DFT (LDA) gives the (110) facet of NbPdY (I4mm, No. 107) (11.4 Å film) (remark: doubtful: it includes the strain energy of another functional's geometry) a surface energy of 1.55 J/m2.

DFT-PBEsol predicts that the (100) surface of PtGeSe (Pca21) (6.0 Å film) has a surface energy of 0.70 J/m2.

DFT-PBE gives the (001) facet of rock salt silver(I) chloride (Fm-3m, No. 225) (11.2 Å film) a surface energy of 0.12 J/m2.

PET-OMAD-S (machine-learned potential) predicts that the (001) facet of B20 GeRu (9.8 Å film) has a surface energy of 1.88 J/m2.

PET-MAD-S 1.6 (machine-learned potential) predicts that the (110) facet of AuSn3 (P4/mmm, No. 123) (4.2 Å film) has a surface energy of 0.51 J/m2.

DFT-PBEsol predicts that the (100) surface of Co2InSb (P21) (9.9 Å film) has a surface energy of 1.33 J/m2.

rSCAN gives the (100) facet of HfO2 (hafnia) (Pca2_1, No. 29) (5.2 Å film) (remark: doubtful: it includes the strain energy of another functional's geometry) a surface energy of 1.48 J/m2.

DFT (LDA) gives the (110) facet of B2 MnV (6.0 Å film) (remark: doubtful) a surface energy of 3.62 J/m2.

EAM (force field) gives the (0001) facet of Fe3Ni2 (R-3m, No. 166) (4.0 Å film) a surface energy of 2.16 J/m2.

DFT-PBEsol predicts that the (11-20) facet of C2SiTa (R3m, No. 160) (9.6 Å film) has a surface energy of 2.06 J/m2.

DFT-PBE predicts that the (001) surface of β-RuP4 (P-1) (11.7 Å film) has a surface energy of 1.40 J/m2.

DFT-PBEsol gives the (11-20) facet of IrRuSi4 (R-3m, No. 166) (5.7 Å film) a surface energy of 1.56 J/m2.